ordered Sn<sub>0.25</sub>Ge<sub>0.75</sub>I<sub>2</sub> (space group R-3m), 119Sn Mössbauer effect
functional: r2SCAN+rVV10
Sn IS vs. CaSnO<sub>3</sub> or SnO<sub>2</sub>: 4.06 mm/s
quadrupole splitting (QS) at the Sn site: -0.08 mm/s
electric field gradient V<sub>zz</sub> at Sn: 0.96 ×10²¹ V/m²
asymmetry parameter of the electric field gradient at Sn: 0.00

HgIn2SnI4 (space group C2/m), 119Sn Mössbauer spectrum
functional: r2SCAN+rVV10
Sn IS vs. CaSnO<sub>3</sub> or SnO<sub>2</sub>: 4.00 mm/s
quadrupole splitting (QS) at the Sn site: -0.09 mm/s
electric field gradient V<sub>zz</sub> at Sn: 0.98 ×10²¹ V/m²
asymmetry parameter of the electric field gradient at Sn: 0.90

intermetallic TiMnSn (space group P6<sub>3</sub>/mmc), 119Sn Mössbauer effect
functional: r²SCAN
Sn IS vs. CaSnO<sub>3</sub> or SnO<sub>2</sub>: 1.58 mm/s
quadrupole splitting (QS) at the Sn site: -0.90 mm/s
electric field gradient V<sub>zz</sub> at Sn: 10.8 ×10²¹ V/m²
asymmetry parameter of the electric field gradient at Sn: 0.00

La10In3Sn3 (space group P-62m), 119Sn Mössbauer spectrum
functional: r²SCAN
Sn IS vs. CaSnO<sub>3</sub> or SnO<sub>2</sub>: 1.87 mm/s
quadrupole splitting (QS) at the Sn site: 0.69 mm/s
electric field gradient V<sub>zz</sub> at Sn: 7.27 ×10²¹ V/m²
asymmetry parameter of the electric field gradient at Sn: 0.98

titanium tin selenide (TiSnSe<sub>4</sub>) (space group P2/m), 119Sn Mössbauer effect
functional: r2SCAN+rVV10
Sn IS vs. CaSnO<sub>3</sub> or SnO<sub>2</sub>: 1.55 mm/s
quadrupole splitting (QS) at the Sn site: -0.44 mm/s
electric field gradient V<sub>zz</sub> at Sn: 5.17 ×10²¹ V/m²
asymmetry parameter of the electric field gradient at Sn: 0.34

SrMg2SnGe (space group I4mm), 119Sn Mössbauer spectrum
functional: r²SCAN
Sn IS vs. CaSnO<sub>3</sub> or SnO<sub>2</sub>: 1.87 mm/s
quadrupole splitting (QS) at the Sn site: -1.43 mm/s
electric field gradient V<sub>zz</sub> at Sn: 17.2 ×10²¹ V/m²
asymmetry parameter of the electric field gradient at Sn: 0.00

Fe2SnCl8 (space group C2/m), 119Sn Mössbauer spectrum
functional: r2SCAN+rVV10
Sn IS vs. CaSnO<sub>3</sub> or SnO<sub>2</sub>: 4.13 mm/s
quadrupole splitting (QS) at the Sn site: -0.36 mm/s
electric field gradient V<sub>zz</sub> at Sn: 3.88 ×10²¹ V/m²
asymmetry parameter of the electric field gradient at Sn: 0.90

lanthanum tin antimonide (LaSnSb) (space group Cmcm), 119Sn Mössbauer effect
functional: r2SCAN+rVV10
Sn IS vs. CaSnO<sub>3</sub> or SnO<sub>2</sub>: 2.24 mm/s
quadrupole splitting (QS) at the Sn site: 1.41 mm/s
electric field gradient V<sub>zz</sub> at Sn: -17.0 ×10²¹ V/m²
asymmetry parameter of the electric field gradient at Sn: 0.01

calcium tin sulfide (CaSnS<sub>2</sub>) (space group P2<sub>1</sub>/c), 119Sn Mössbauer effect
functional: r²SCAN
Sn IS vs. CaSnO<sub>3</sub> or SnO<sub>2</sub>: 3.35 mm/s
quadrupole splitting (QS) at the Sn site: 0.94 mm/s
electric field gradient V<sub>zz</sub> at Sn: -11.3 ×10²¹ V/m²
asymmetry parameter of the electric field gradient at Sn: 0.12

strontium gallium tin telluride (Sr<sub>2</sub>GaSnTe<sub>5</sub>) (space group Cmc2<sub>1</sub>), 119Sn Mössbauer effect
functional: r2SCAN+rVV10
Sn IS vs. CaSnO<sub>3</sub> or SnO<sub>2</sub>: 2.85 mm/s
quadrupole splitting (QS) at the Sn site: 0.31 mm/s
electric field gradient V<sub>zz</sub> at Sn: -3.57 ×10²¹ V/m²
asymmetry parameter of the electric field gradient at Sn: 0.57

barium manganese tin fluoride (BaMnSnF<sub>6</sub>) (space group P3), 119Sn Mössbauer effect
functional: r²SCAN
Sn IS vs. CaSnO<sub>3</sub> or SnO<sub>2</sub>: 3.95 mm/s
quadrupole splitting (QS) at the Sn site: 1.21 mm/s
electric field gradient V<sub>zz</sub> at Sn: -14.7 ×10²¹ V/m²
asymmetry parameter of the electric field gradient at Sn: 0.00

TiNiRhSn (space group F-43m), 119Sn Mössbauer spectrum
functional: r²SCAN
Sn IS vs. CaSnO<sub>3</sub> or SnO<sub>2</sub>: 1.21 mm/s
quadrupole splitting (QS) at the Sn site: 0.00 mm/s

intermetallic MgIrSn (space group F-43m), 119Sn Mössbauer effect
functional: r²SCAN
Sn IS vs. CaSnO<sub>3</sub> or SnO<sub>2</sub>: 1.62 mm/s
quadrupole splitting (QS) at the Sn site: 0.00 mm/s

Na<sub>3</sub>Sn<sub>2</sub>ClF<sub>6</sub> (space group R-3c), 119Sn Mössbauer effect
functional: r²SCAN
Sn IS vs. CaSnO<sub>3</sub> or SnO<sub>2</sub>: 3.20 mm/s
quadrupole splitting (QS) at the Sn site: 2.24 mm/s
electric field gradient V<sub>zz</sub> at Sn: -27.1 ×10²¹ V/m²
asymmetry parameter of the electric field gradient at Sn: 0.00

sorensenite (Na<sub>4</sub>Be<sub>2</sub>SnSi<sub>6</sub>O<sub>18</sub>·2H<sub>2</sub>O), 119Sn Mössbauer effect
functional: r²SCAN
Sn IS vs. CaSnO<sub>3</sub> or SnO<sub>2</sub>: -0.14 mm/s
quadrupole splitting (QS) at the Sn site: 0.17 mm/s
electric field gradient V<sub>zz</sub> at Sn: -2.05 ×10²¹ V/m²
asymmetry parameter of the electric field gradient at Sn: 0.26

SnV4Te8 (space group F-43m), 119Sn Mössbauer spectrum
functional: r2SCAN+rVV10
Sn IS vs. CaSnO<sub>3</sub> or SnO<sub>2</sub>: 2.14 mm/s

TlSnBr<sub>2</sub>F (space group P2<sub>1</sub>/m), 119Sn Mössbauer effect
functional: r2SCAN+rVV10
Sn IS vs. CaSnO<sub>3</sub> or SnO<sub>2</sub>: 3.63 mm/s
quadrupole splitting (QS) at the Sn site: 1.26 mm/s
electric field gradient V<sub>zz</sub> at Sn: -15.1 ×10²¹ V/m²
asymmetry parameter of the electric field gradient at Sn: 0.18

MnIn4SnS8 (space group R3m), 119Sn Mössbauer spectrum
functional: r²SCAN
Sn IS vs. CaSnO<sub>3</sub> or SnO<sub>2</sub>: 3.36 mm/s
quadrupole splitting (QS) at the Sn site: 0.11 mm/s
electric field gradient V<sub>zz</sub> at Sn: -1.31 ×10²¹ V/m²
asymmetry parameter of the electric field gradient at Sn: 0.00

Pb2SnO4 (space group P42/mbc), 119Sn Mössbauer spectrum
functional: r²SCAN
Sn IS vs. CaSnO<sub>3</sub> or SnO<sub>2</sub>: 0.22 mm/s
quadrupole splitting (QS) at the Sn site: -0.60 mm/s
electric field gradient V<sub>zz</sub> at Sn: 7.14 ×10²¹ V/m²
asymmetry parameter of the electric field gradient at Sn: 0.35

intermetallic AgIn<sub>2</sub>GaSn (space group P4/nmm), 119Sn Mössbauer effect
functional: r²SCAN
Sn IS vs. CaSnO<sub>3</sub> or SnO<sub>2</sub>: 2.63 mm/s
quadrupole splitting (QS) at the Sn site: -0.17 mm/s
electric field gradient V<sub>zz</sub> at Sn: 2.04 ×10²¹ V/m²
asymmetry parameter of the electric field gradient at Sn: 0.00

SnGe3Cl8 (space group P1), 119Sn Mössbauer spectrum
functional: r2SCAN+rVV10
Sn IS vs. CaSnO<sub>3</sub> or SnO<sub>2</sub>: 3.85 mm/s
quadrupole splitting (QS) at the Sn site: 1.45 mm/s
electric field gradient V<sub>zz</sub> at Sn: -17.2 ×10²¹ V/m²
asymmetry parameter of the electric field gradient at Sn: 0.29

Pt2InSn (space group P-6m2), 119Sn Mössbauer spectrum
functional: r²SCAN
Sn IS vs. CaSnO<sub>3</sub> or SnO<sub>2</sub>: 1.82 mm/s
quadrupole splitting (QS) at the Sn site: -0.48 mm/s
electric field gradient V<sub>zz</sub> at Sn: 5.83 ×10²¹ V/m²
asymmetry parameter of the electric field gradient at Sn: 0.00

intermetallic La<sub>9</sub>InSn<sub>2</sub> (space group P4/mmm), 119Sn Mössbauer effect
functional: r²SCAN
Sn IS vs. CaSnO<sub>3</sub> or SnO<sub>2</sub>: 1.78 mm/s
quadrupole splitting (QS) at the Sn site: -0.01 mm/s
electric field gradient V<sub>zz</sub> at Sn: 0.181 ×10²¹ V/m²
asymmetry parameter of the electric field gradient at Sn: 0.00

intermetallic Hf<sub>6</sub>RuSn<sub>2</sub> (space group P-62m), 119Sn Mössbauer effect
functional: r²SCAN
Sn IS vs. CaSnO<sub>3</sub> or SnO<sub>2</sub>: 1.66 mm/s
quadrupole splitting (QS) at the Sn site: -1.36 mm/s
electric field gradient V<sub>zz</sub> at Sn: 16.4 ×10²¹ V/m²
asymmetry parameter of the electric field gradient at Sn: 0.00

barium platinum tin oxide (Ba<sub>2</sub>Pt<sub>3</sub>SnO<sub>12</sub>) (space group Cm), 119Sn Mössbauer effect
functional: r²SCAN
Sn IS vs. CaSnO<sub>3</sub> or SnO<sub>2</sub>: 0.23 mm/s
quadrupole splitting (QS) at the Sn site: -0.55 mm/s
electric field gradient V<sub>zz</sub> at Sn: 6.58 ×10²¹ V/m²
asymmetry parameter of the electric field gradient at Sn: 0.12

intermetallic ScGa<sub>2</sub>Sn (space group P4/mmm), 119Sn Mössbauer effect
functional: r²SCAN
Sn IS vs. CaSnO<sub>3</sub> or SnO<sub>2</sub>: 2.09 mm/s
quadrupole splitting (QS) at the Sn site: -1.20 mm/s
electric field gradient V<sub>zz</sub> at Sn: 14.5 ×10²¹ V/m²
asymmetry parameter of the electric field gradient at Sn: 0.00

rhodium tin arsenide (Rh<sub>4</sub>SnAs<sub>3</sub>) (space group Imm2), 119Sn Mössbauer effect
functional: r²SCAN
Sn IS vs. CaSnO<sub>3</sub> or SnO<sub>2</sub>: 1.82 mm/s
quadrupole splitting (QS) at the Sn site: 0.57 mm/s
electric field gradient V<sub>zz</sub> at Sn: -6.75 ×10²¹ V/m²
asymmetry parameter of the electric field gradient at Sn: 0.32

platinum tin germanide (PtSnGe) (space group F-43m), 119Sn Mössbauer effect
functional: r²SCAN
Sn IS vs. CaSnO<sub>3</sub> or SnO<sub>2</sub>: 1.97 mm/s
quadrupole splitting (QS) at the Sn site: 0.00 mm/s

AgSnGeTe<sub>3</sub> (space group P2<sub>1</sub>/m), 119Sn Mössbauer effect
functional: r2SCAN+rVV10
Sn IS vs. CaSnO<sub>3</sub> or SnO<sub>2</sub>: 3.23 mm/s
quadrupole splitting (QS) at the Sn site: -0.49 mm/s
electric field gradient V<sub>zz</sub> at Sn: 5.73 ×10²¹ V/m²
asymmetry parameter of the electric field gradient at Sn: 0.42

calcium tin nitride (Ca<sub>8</sub>SnN<sub>2</sub>) (space group Immm), 119Sn Mössbauer effect
functional: r2SCAN+rVV10
Sn IS vs. CaSnO<sub>3</sub> or SnO<sub>2</sub>: 1.81 mm/s
quadrupole splitting (QS) at the Sn site: -1.50 mm/s
electric field gradient V<sub>zz</sub> at Sn: 18.0 ×10²¹ V/m²
asymmetry parameter of the electric field gradient at Sn: 0.16

zirconium titanium tin carbide (ZrTiSnC) (space group P6<sub>3</sub>mc), 119Sn Mössbauer effect
functional: r²SCAN
Sn IS vs. CaSnO<sub>3</sub> or SnO<sub>2</sub>: 2.07 mm/s
quadrupole splitting (QS) at the Sn site: 2.52 mm/s
electric field gradient V<sub>zz</sub> at Sn: -30.4 ×10²¹ V/m²
asymmetry parameter of the electric field gradient at Sn: 0.00

rhodium tin silicide (Rh<sub>5</sub>SnSi) (space group P4/mmm), 119Sn Mössbauer effect
functional: r²SCAN
Sn IS vs. CaSnO<sub>3</sub> or SnO<sub>2</sub>: 1.27 mm/s
quadrupole splitting (QS) at the Sn site: 0.15 mm/s
electric field gradient V<sub>zz</sub> at Sn: -1.76 ×10²¹ V/m²
asymmetry parameter of the electric field gradient at Sn: 0.00